Computed values

Calculations on a surface Co atom (bonded to 7 Si, and to Si of the adsorbate; 0.4 Å below the adsorbate-free surface's top heavy atom) beside reacted SiHMe3 (split into C3H9Si (on Co) and H (on Co and Si)) on clean Si-Co-Si trilayer-terminated CoSi2(111) (surface concentration Γ = 0.91 nm⁻²) with r²SCAN+rVV10 (remark: other products may be lower) yield a shortest Co–Si bond length of 2.22 angstrom, a distance from Co to its farthest bonded Si neighbor of 2.46 angstrom and a Co–Si bond length to the adsorbate of 2.47 angstrom.